Simulation summary

crystal; space group; case; functional; largest paramagnetic-state d-shell local moment at long times [μ_B]; maximum instantaneous local moment of a d shell [μ_B]; quasiparticle mass enhancement
anti-CdI2-type OTi₂; -; -; PBEsol+DMFT; 0.080; 1.575; 1.221
AlFeMnW; F4̄3m; under biaxial strain of +1% in the (001) plane; PBEsol+DMFT; 0.074; 1.786; 1.238